Simulation summary

- GaYAs$_2$ in P3m1, No. 156: MACE-MPA-0 (machine-learned potential) lowest Γ-point phonon frequency excluding acoustic modes (imaginary reported as negative) 34.22 1/cm
- KScRu2O6 in P4/mmm: PBE lowest Γ-point phonon frequency excluding acoustic modes (imaginary reported as negative) -219.7 1/cm
- CsEuGa$_4$H$_4$ in P2/m, No. 10: PET-OMat-S (machine-learned potential) lowest Γ-point phonon frequency excluding acoustic modes (imaginary reported as negative) 25.51 1/cm
- TiReSi in P$\bar{6}$2m, No. 189: r2SCAN lowest Γ-point phonon frequency excluding acoustic modes (imaginary reported as negative) 147.2 1/cm
- B$_2$NP in P$\bar{3}$m1, No. 164: rVV10 lowest Γ-point phonon frequency excluding acoustic modes (imaginary reported as negative) 18.90 1/cm
- SiGe in P$\bar{6}$m2, No. 187, +1.6% biaxial strain in the (10-10) plane: Tersoff (force field) lowest Γ-point phonon frequency excluding acoustic modes (imaginary reported as negative) 84.15 1/cm
- LuSc$_3$Ga$_2$Al$_2$O$_{12}$ in R3, No. 146, -1.2% uniaxial strain along [0001]: SevenNet-0 (machine-learned potential) lowest Γ-point phonon frequency excluding acoustic modes (imaginary reported as negative) 114.8 1/cm
- ScYO$_3$ in P3m1, No. 156: PBE lowest Γ-point phonon frequency excluding acoustic modes (imaginary reported as negative) 148.9 1/cm, average ε$_∞$ 4.756, directionally averaged long-wavelength refractive index 2.181, linear birefringence (e-ray index minus o-ray index) -0.069